We ran PET-OMAD-S (machine-learned potential) on Pd2MoSi3 (space group Pmc21, No. 26) and found that its volume is 14.3 Å³ per atom.
We ran r2SCAN+SOC on a (010)-oriented AlNbHf2 surface (space group Cmcm, No. 63) (14.8 Å film) and found that its work function is 3.84 eV.
We ran r2SCAN+D3(BJ) on ZrV2SnSe8 (space group C2) and found that its volume is 23.3 Å³ per atom.
We ran PBE0-1/3 on ordered Ga0.125Al0.875Sb (space group P3m1, No. 156) and found that its calculated widest gap near the Fermi level is 2.428 eV and its calculated gap between filled and empty levels is 2.428 eV.
When a (001)-oriented Ru6Ti5As surface (space group Immm, No. 71) (19.3 Å film) is calculated with r²SCAN, the mean distance to the nearest neighbour is 2.589 Å, the distance between the film's outermost nuclei is 17.50 Å and the shortest distance between two atoms is 2.460 Å.
When a (110)-oriented ordered Ba0.25Sr0.75S surface (space group P4/mmm, No. 123) (9.1 Å film) is calculated with PBEsol+D3(BJ) (remark: doubtful: it includes the strain energy of another functional's geometry), the surface energy is 0.68 J/m².
When Sc3Y2SiTe5 (space group C2/m, No. 12) is calculated with r²SCAN, the formation energy is -1.40 eV per atom.
When an iridium substitutional on titanium (IrTi) (next to 9 Pd and 5 Ti) in Pd5Ti3 (space group P4/mmm, No. 123) (1 in 12) is calculated with r²SCAN, the lattice constant a is 3.242 Å, the lattice constant c is 11.65 Å, the mean distance from the doped site to its 14 nearest neighbours is 2.927 Å and the change in volume per atom is -0.608 %.
When a (10-10)-oriented NiCoGe surface (space group P-62m, No. 189) (11.4 Å film) is calculated with r²SCAN, the work function is 4.65 eV.
We ran r2SCAN+SOC on a neutral nitrogen vacancy (VN) in ordered Zr0.5Ti0.5N (space group I41/amd, No. 141) (32-atom cell) and found that its density of states within about 0.4 eV of the Fermi level is 0.417 states/eV per atom.
We ran r²SCAN on the (001) surface of La4Y4Sc (space group I4/mmm) (5.1 Å film) (remark: doubtful) and found that its density of states within about 0.2 eV of the Fermi level is 1.958 states/eV per atom.
We ran r²SCAN on SnAgY (space group P63mc, No. 186) and found that its density of states within about 0.2 eV of the Fermi level is 0.145 states/eV per atom.
We ran r2SCAN+rVV10 on the (010) surface of PtNi5Al6 (space group Cmmm) (18.5 Å film) and found that its density of states within about 0.2 eV of the Fermi level is 0.425 states/eV per atom.
When a neutral Te-on-S antisite in a sheet of In3Ga3STe5 (60-atom cell) is calculated with DFT-LDA (remark: doubtful), the electron affinity is 4.16 eV.
We ran r2SCAN+D3(BJ)-ATM on an arsenic substitutional on oxygen (AsO) (next to 4 La) in Sn2La2O7 (space group Fd-3m, No. 227) (1 in 28) and found that its substitution energy is 11.63 eV.
We ran HISS on a (010)-oriented Cr2MnAg2S6 surface (space group C2/m, No. 12) (15.4 Å film) and found that its electron affinity is 4.92 eV.